First-principles data

corundum-type gallium oxide by HSE06 (partly with r2SCAN force constants) → phonon cutoff frequency 21.4 THz, orientation-averaged slow shear wave velocity 3.79 km/s, orientation-averaged fast shear wave velocity 4.28 km/s, direction-averaged v_LA 7.71 km/s
zinc-blende GeSi in No. 216, ordered model by PBEsol (partly with r2SCAN force constants) → phonon cutoff frequency 12.2 THz, orientation-averaged slow shear wave velocity 3.41 km/s, orientation-averaged fast shear wave velocity 3.85 km/s, direction-averaged v_LA 6.34 km/s
diamond cubic Si in Fd-3m by PBEsol (partly with r2SCAN force constants) → phonon cutoff frequency 15.2 THz, orientation-averaged slow shear wave velocity 4.68 km/s, orientation-averaged fast shear wave velocity 5.24 km/s, direction-averaged v_LA 8.72 km/s
cubic indium oxide by PBEsol (partly with r2SCAN force constants) → phonon cutoff frequency 18.0 THz, orientation-averaged slow shear wave velocity 2.87 km/s, orientation-averaged fast shear wave velocity 2.92 km/s, direction-averaged v_LA 5.87 km/s
BN in F-43m by r2SCAN → phonon cutoff frequency 38.7 THz, orientation-averaged slow shear wave velocity 10.4 km/s, orientation-averaged fast shear wave velocity 11.3 km/s, direction-averaged v_LA 16.4 km/s
zinc-blende aluminum arsenide by r2SCAN → phonon cutoff frequency 11.9 THz, orientation-averaged slow shear wave velocity 3.29 km/s, orientation-averaged fast shear wave velocity 3.81 km/s, direction-averaged v_LA 6.11 km/s
AlSb in F-43m by HSE06 (partly with r2SCAN force constants) → phonon cutoff frequency 10.4 THz, orientation-averaged slow shear wave velocity 2.64 km/s, orientation-averaged fast shear wave velocity 3.01 km/s, direction-averaged v_LA 4.93 km/s
monoclinic zirconia by r2SCAN → phonon cutoff frequency 24.2 THz, direction-averaged v_LA 7.67 km/s
wurtzite indium nitride by r2SCAN → phonon cutoff frequency 18.1 THz, orientation-averaged slow shear wave velocity 2.69 km/s, orientation-averaged fast shear wave velocity 2.87 km/s, direction-averaged v_LA 5.65 km/s